Computed values

With PBEsol on HSE06 geometries, we obtain for an O vacancy (charge +2; 0.1 Å into the amorphous Al2O3 from the interface; nearest its centre are O at 0.3 Å, Al at 1.8 Å and Zr at 2.2 Å) in a stack of amorphous Al$_{2}$O$_{3}$ capped with amorphous ZrO$_{2}$ (remark: atoms' shifts narrowly missed their lab check; one small model of the interface; includes a wider rearrangement of the stack; atoms move off their sites; the defect has rebonded away from its first site) an initial-state O 1s binding-energy shift caused by the defect (one atom 3.4 Å from the defect's centre) of 0.50 eV, an initial-state O 1s binding-energy shift caused by the defect (one atom 3.5 Å from the defect's centre) of 0.21 eV, an initial-state Al 2p binding-energy shift caused by the defect (one atom 3.5 Å from the defect's centre) of 0.20 eV and an initial-state Al 2p binding-energy shift caused by the defect (one atom 3.6 Å from the defect's centre) of 0.24 eV. With PBEsol on HSE06 geometries, we obtain for N on O's site with added H (charge +6; 3.7 Å into the amorphous InGaZnO4 from the interface; nearest its centre are O at 0.8 Å, H at 1.1 Å and N at 1.1 Å) in a stack of amorphous InGaZnO$_{4}$ capped with amorphous Al$_{2}$O$_{3}$ (remark: atoms' shifts narrowly missed their lab check; one small model of the interface; includes a wider rearrangement of the stack; an unsure alignment; atoms move off their sites) an initial-state O 1s binding-energy shift caused by the defect (one atom 0.8 Å from the defect's centre) of 3.23 eV, an initial-state O 1s binding-energy shift caused by the defect (one atom 1.5 Å from the defect's centre) of 3.48 eV, an initial-state O 1s binding-energy shift caused by the defect (one atom 2.1 Å from the defect's centre) of 2.25 eV, an initial-state Ga 2p binding-energy shift caused by the defect (one atom 2.9 Å from the defect's centre) of 1.14 eV, an initial-state O 1s binding-energy shift caused by the defect (one atom 3.0 Å from the defect's centre) of 2.22 eV and an initial-state O 1s binding-energy shift caused by the defect (one atom 3.1 Å from the defect's centre) of 1.03 eV.